First-principles data

* NaPdPS₄ [No. 140]: r²SCAN calculated electronic band gap 1.36 eV
* Sr₃Ag₂O₄Cl₂ [No. 139]: r²SCAN enthalpy of formation -2.01 eV per atom
* β-Ag₂CdI₄ [No. 82]: r²SCAN calculated density 5.19 g/cc, signed distance to the hull of all other phases (positive above) -1 meV per atom, cohesive energy Ec 2.18 eV per atom
* BiWO3 [Pm-3m]: r²SCAN atomic volume 12.9 Å³ per atom
* Cs₃Mn₂GeCl₉ [No. 160]: r²SCAN+rVV10 minimum energy separation to the next conduction band for states near the CBM 0.12 eV, smallest energy separation to the next band among states near the valence band maximum 0.23 eV, magnitude of the exchange splitting of the conduction band edge 0.00 eV, magnitude of the exchange splitting of the valence band edge 0.00 eV
* Na2InSn [Pmmm]: r²SCAN+rVV10 total magnetic moment per atom 0.00 Bohr magnetons per atom
* HgMo6S8 [R-3]: r²SCAN photon-energy span of the hyperbolic band 0.00 eV, chroma 3, L* colour parameter 72, CIELAB red–green component 2, colour coordinate b* -2, lowest plasma energy Ep over electric-field directions 1.71 eV
* ThBi₄Te [No. 129]: r²SCAN integrated solar absorptance A_sol of an optically flat surface 34 %, −ε1/ε2 at 633 nm 0.02, reflectivity at 633 nm 63 %, variation of reflectance R with polarisation at 633 nm 16 points
* ZrBeB [P-6m2]: r²SCAN with the coupling to phonons γ (r2SCAN) 3.47 mJ/(mol K²)
* Li₂Si₂O₅ [No. 37]: r²SCAN percentage of the positive CTE contribution offset by negative-Grüneisen modes at 300 K (r2SCAN) 13 %
* Cs₂AgGaF₆ [No. 225]: r²SCAN calculated electronic band gap 3.41 eV
* Ba₃Pb₅S₈ [No. 160]: DD-r²SCANH with spin-orbit coupling calculated electronic band gap 1.65 eV